Calculated properties

gas-phase dissociation TaEtCl → TaCl + C2H5 by B2GP-PLYP-D3(BJ)//ωB97X-D3(BJ) (remark: not checked against measurements; a ground state's spin is unsure; spin-contaminated) → bond cleavage energy at 0 K 3.27 eV
ZrCl₄ adsorbate on the clean (110) face of rutile-structured SnO₂, coverage 0.78 per nm², intact by RPBE-D3//r²SCAN+rVV10 (remark: not checked against measurements; partly dissociated, with a bond stretched by over 18%; depends on the slab's thickness; at best metastable, as a reacted form is lower in r2SCAN+rVV10) → binding energy to the surface (negative if bound) -2.49 eV
AlI adspecies on the Al termination of Al₃Ti(110) by detailed balance with unit sticking on r²SCAN+rVV10//rev-vdW-DF2 (remark: the same calculation in rev-vdW-DF2 missed its lab check on binding energies) → log10(kd/s⁻¹) for desorption at 200 °C -11.3, log10(kd/s⁻¹) for desorption at 300 °C -6.5, log10(kd/s⁻¹) for desorption at 400 °C -3.2
the gas-phase reaction RhCl(cod) → Rh(cod) + Cl, cod: 1,5-cyclooctadiene by ωB97M(2)//PBE0-D3(BJ) (remark: not checked against measurements) → bond dissociation enthalpy, ΔH_298 410.3 kJ/mol
bare Mo(110) surface, Cl atom (in ClH2Si; bonded to Si) of the adsorbed product of the step SiH2Cl2 → SiH2Cl* + Cl*, coverage 0.89 per nm² by RPBE ΔSCF on r²SCAN+rVV10 geometries (remark: not checked against measurements; the product may have lower forms) → Cl 2p3/2 binding energy shift relative to Cl bonded to Si in gas-phase SiH₂Cl₂ (work function of the adsorbate-free surface added) -2.63 eV
the gas-phase dissociative ionization e⁻ + WOCl4(NCMe) → WCl4(NCMe) + O⁺ + 2 e⁻, NCMe: acetonitrile by PBE0-D3(BJ)//ωB97X-D3(BJ) (remark: not checked against measurements) → thermodynamic energy threshold E_thr at 0 K 19.40 eV
zinc-blende GaP [F-43m], Au on Ga's site, net spin 2 μB at charge 0 and 1 μB at charge -1 by HSE06 (remark: the spin is unsure; such energies were too low in their lab check) → photon energy of vertical emission on electron capture at charge 0, if radiative 1.54 eV, vertical optical transition energy for electron ionization at q = -1 1.83 eV, vertical transition energy for radiative hole capture, initial charge state -1 0.43 eV, vertical photoionization energy for hole emission from charge state 0 0.72 eV
interstitial O in amorphous In-Ga-Zn oxide (In:Ga:Zn = 5:1:3), mean over sites by HSE06 (remark: a learned potential made the glass; not checked against measurements, and a related check on crystals missed; the RPA puts such levels lower in energy) → (2-/0) defect level below the bottom of the conduction band 0.72 eV
Ni at the (10-11)[1-210] symmetric tilt grain boundary in hcp Ru, one solute atom per 0.66 nm² by PBEsol (remark: only its sign in r2SCAN was checked against measurements) → Rice-Wang ΔW_sep per solute, most favorable free-surface site on either side of the fracture (< 0 embrittling) -0.21 eV
ferroelectric orthorhombic HfO₂, Ta(Hf) center by r²SCAN with HSE06 band edges (remark: a further charge may be stable; this method missed its lab check) → most positive stable charge state 1 e, q_min (lowest stable charge state) -5 e
1L-WS₂ on 1L-MoS₂ (antiparallel, AbA CbC), sites lettered from the bottom, anions in capitals, strained to a common lattice, in an applied vertical field D/ε0, positive upward, atoms held fixed by LDA (remark: not checked against measurements) → energy relative to AbA BaB stacking at 2 V/nm 27.57 meV per unit cell
one As atom filling a single Ir vacancy 2.3 Å beneath the Al/Ir-terminated (110) facet of IrAl by RPBE on rescaled rev-vdW-DF2 geometries (remark: the same calculation in rev-vdW-DF2 missed its lab check on pure metals) → ΔE for host + AsH₃(g) → host with As in place of one Ir + 3/2 H₂(g) + Ir(s) 2.37 eV, segregation energy relative to the equivalent site 4.4 Å below the surface (negative if this site is favored) -0.76 eV
amorphous In-Ga-Zn oxide (In:Ga:Zn = 2:2:1), In atom (neighbours O at 2.13, 2.16, 2.26, 2.41 and 2.44 Å; H at 1.89 Å; nearest metal In at 3.25 Å; 1.89 Å from the defect) at interstitial H (charge -1; as H on metal; nearest metals In at 1.9 Å, In at 2.0 Å, Zn at 2.5 Å, Ga at 2.7 Å and Zn at 3.1 Å) by r²SCAN (remark: such values missed their lab check, which had only other elements; a learned potential made the glass; usually not the lowest form at this charge; includes a lasting rearrangement of the glass; the sign means little, as η is near 1) → nuclear quadrupole interaction constant C_Q(¹¹⁵In) 133 MHz, electric field gradient asymmetry parameter 0.98
an adlayer of SiF on Ru/Si-terminated CsCl-type RuSi(110), 0.97 nm² cell by rev-vdW-DF2 (remark: the surface itself rearranges; at best metastable in rev-vdW-DF2) → work function at an adsorbate density of 14.4 nm⁻² 6.67 eV, mean atoms-in-molecules (Bader) net charge per adsorbate at 14.4 per square nanometre 0.23 e
Ti₄O₇ [P-1, #2] by rev-vdW-DF2 (remark: not checked against measurements; open d shells are described poorly without a U) → harmonic formation free energy at 200 °C relative to solid Ti and gaseous O₂ at 1 bar -2.866 eV/atom, harmonic formation free energy at 300 °C relative to solid Ti and gaseous O₂ at 1 bar -2.807 eV/atom, harmonic formation free energy at 400 °C relative to solid Ti and gaseous O₂ at 1 bar -2.749 eV/atom
a free-standing (111) film of 5 cation layers cut from polar orthorhombic (Pca21) ZrO2, polar axis c, at -3% biaxial strain, with 1 × (OH⁻ added on the positive face and H⁺ added on the negative face) per 43 Å² cell by PBEsol on r²SCAN+rVV10 geometries (remark: not checked against measurements) → surface energy (mean of both faces, relative to the equally strained crystal and free H2O at 0 K) 0.75 J/m2, energy relative to the bulk monoclinic (P21/c) phase without strain and free H2O at 0 K 315.9 meV per cation, excess energy of the equally strained parent bulk over the zero-strain bulk monoclinic polymorph (P21/c) 114.4 meV per cation